Calculated properties

With HSE06 on r²SCAN geometries, we obtain for a Ga atom (neighbours O at 1.84, 1.85, 1.88 and 1.88 Å; H at 2.18 Å; nearest metal Zn at 2.85 Å; 2.18 Å from the defect) at interstitial H (charge 0; as H on metal; nearest metals Zn at 1.7 Å, Ga at 2.2 Å, Zn at 2.8 Å, Ga at 2.8 Å and Ga at 3.0 Å) in glassy InGaZnO4 (remark: a learned potential made the glass; this method's Ga and In couplings were 30 to 70% too small in two measured radicals; the isotropic part lacks core polarization; this form is never the stable one in HSE06) an isotropic component of the ⁶⁹Ga hyperfine coupling tensor of -79.3 MHz, a principal ⁶⁹Ga hyperfine coupling constant of smallest magnitude of -73.7 MHz, an intermediate-magnitude principal value of the ⁶⁹Ga hyperfine tensor of -81.0 MHz and a largest-magnitude principal value of the ⁶⁹Ga hyperfine tensor of -83.3 MHz.
Calculations on the dissociation of adsorbed CH3CH2CH2 into adsorbed CH3CHCH2 and H on Ni(111) with RPBE//rev-vdW-DF2 yield an activation energy from the adsorbed reactant of 0.27 eV.
With PBEsol, we obtain for the band of the O-H stretch of OH bonded to Hf (the lower in wavenumber of 2 such; one mode per cell) at the reacting site after the step Hf-O-H* + SiH3(NiPr2) → Hf-O-SiH3* + HNiPr2 (earlier: HfCl4 binds at O-H and loses Cl as HCl, then H2O replaces the grafted group's Cl with OH, releasing HCl (three times)) on α-cristobalite SiO2(101) with 4.9 single silanols per nm² (1.6 nm² cell) (remark: such values missed their lab check in r2SCAN+rVV10; the product may have lower forms) a harmonic wavenumber of 3711 cm⁻¹.
With r²SCAN on HSE06 geometries, we obtain for Sn on Hf's site in monoclinic HfO2 (P21/c) (charge +1, spin 1/2, about C1 symmetry, nucleus: O with 2 Hf at 2.05 to 2.08 Å and 1 Sn at 2.10 Å, 2.71 Å from the atom with the most spin) (remark: in a test radical the isotropic part was over 25% off the all-electron value) a ¹⁷O isotropic hyperfine coupling constant of -7.82 MHz and an A_dip(¹⁷O) (A∥ = A_iso + 2A_dip) of -10.6 MHz.
Calculations on the gas-phase dissociative electron attachment e⁻ + GaH2(NMe3) → GaH(NMe3) + H⁻ with B2GP-PLYP-D3(BJ)//ωB97X-D3(BJ) (remark: not checked against measurements) yield a thermochemical reaction threshold ΔE(0 K) of 1.45 eV.
Calculations on an O vacancy (charge +1; the missing O was bonded to 4 Zn; nearest metals Zn at 1.9 Å, Zn at 2.1 Å, Zn at 2.3 Å, Zn at 2.4 Å and Zn at 3.4 Å) in amorphous In-Zn mixed oxide with a molar In-to-Zn ratio of 1:3 with LAK on r²SCAN geometries (remark: not checked against measurements; a learned potential made the glass; the structure isn't a minimum in HSE06; it may ionize in a larger cell; this form is never the stable one in HSE06) yield a square root of the second central moment of the full EPR spectrum due to In, Ga and H hyperfine interactions of 9.0 mT, an overall ESR hyperfine broadening from In, Ga and H nuclei (standard deviation σ, single dominant nucleus excluded) of 7.0 mT and a spin-density participation ratio normalised to a cell of about 150 atoms of 0.095.
Calculations on the dissociation of adsorbed COOH into adsorbed COH and O on Ru(10-15) with rev-vdW-DF2 yield an O-C bond length in the transition state (breaking bond) of 1.91 Å, an imaginary frequency of the transition state (magnitude, rigid slab) of 432 cm⁻¹, a transition-state net Bader charge of the adsorbate of -0.88 e and a zero-point energy contribution to the forward activation barrier of -0.09 eV.
Calculations on gaseous MgEt2⁻ (doublet, anion of: diethylmagnesium) with ωB97X-D3(BJ) yield a Mg–C distance (center to ligand) of 2.159 Å and a C–Mg–C angle of 120 degrees.
Calculations on the coherent twin interface on the (111) plane in TiAl (titanium aluminide) (No. 123) (under 2% tensile biaxial strain in the plane) with RPBE on r²SCAN geometries (remark: not checked against measurements) yield a fault energy per unit area of 63.7 mJ/m².
Calculations on the reaction Hf(NMe2)4 → Hf(NMe2)3* + NMe2* (Hf(NMe2)4 = tetrakis(dimethylamido)hafnium) on bare WC(0001), ending in W (0.88 nm² cell) with RPBE//r²SCAN+rVV10 (remark: not checked against measurements) yield an energy of the adsorbed products relative to the separated reactants of 0.54 eV.
With HSE06 on r²SCAN+rVV10 geometries, we obtain for polar o-ZrO2 with 3.12% of the cations replaced by Ca and 1.56% of the O sites left vacant as compensation (clamped to the polar phase's (111) plane at -1% biaxial strain, in its own lowest orientation, one quasi-random Zr31CaO63 cell) (remark: not checked against measurements) a theoretical band-gap energy (counting any defect levels) of 5.04 eV.
With r2SCAN, we obtain for O interstitial defect in amorphous Ga2O3 (charge 0, as a peroxide ion, with O bonded to Ga at 1.95 Å, Ga at 2.01 Å, and O bonded to Ga at 2.02 Å, Ga at 2.13 Å) (remark: a learned potential made the glass) a d(O–O) of 1.478 Å, a harmonic frequency of the defect's highest localized mode with the host clamped of 873 cm⁻¹ and an average Bader charge of those O atoms of -0.71 e.